Calculated properties

[SevenNet-0 (machine-learned potential)] ordered In0.5Ga1.5O3 (space group Cm), +4.5% (001) biaxial strain: elastic strain energy = 37.66 meV per atom, ⟨σ_∥⟩ (tension positive) = 10.74 GPa
[PBE+D3(BJ)] ordered ZnS0.2Se0.8 (space group R3m): hole effective mass (harmonic mean over directions) = 0.268 m_e
[GLLB-SC] rock salt zinc monoxide: calculated band gap = 2.01 eV [observed: ZnO (P63mc): band gap = 3.44 eV]
[DFT-PBEsol] Hf1 O6 Ru1 Sn2 (space group P4/mmm), under 16 GPa pressure: density of states within about 0.2 eV of the Fermi energy = 0.371 states/eV per atom, spin polarisation in the vicinity of the Fermi level = 10.62 %, highest spin moment of any atom = 0.517 μ_B
[DFT-PBE] alpha-cristobalite silicon(IV) oxide (space group P4_12_12): structural energy difference relative to the P213 form = -3.02 meV per atom
[PET-MAD-S 1.6 (machine-learned potential)] Ag1 Au4 Pd1 (space group P-6m2), under 9 GPa pressure: average volume per atom = 16.5 A^3/atom
[PW91] C3 Ge1 Sn4 (space group P3m1): average volume per atom = 19.4 A^3/atom
[PBE+U] Ge2 O4 S2 Sn1 (space group P1): average volume per atom = 18.3 A^3/atom
[DFT-PBEsol] antiperovskite La3InN (space group Pm-3m): density of states within about 0.2 eV of the Fermi energy = 0.515 states/eV per atom
[DFT-PBEsol] Al1 C1 Mn3 (space group Pm-3m): lowest optical phonon frequency at Γ (imaginary shown as negative) = 211.5 cm⁻¹
[DFT-PBEsol] TaNbTiN3 (space group P-6): a-axis length = 5.139 angstrom, c = 2.849 angstrom, volumetric mass density = 9.268 g/cm3, average nearest-neighbour interatomic distance = 2.063 angstrom
[PW91] pyrargyrite Ag3SbS3 (space group R3c), -2.4% biaxial strain in the (0001) plane: calculated band gap = 0.38 eV [observed: unstrained Ag3SbS3 (pyrargite, R3c): optical gap = 1.93 eV (single crystal, 300 K, absorption edge)]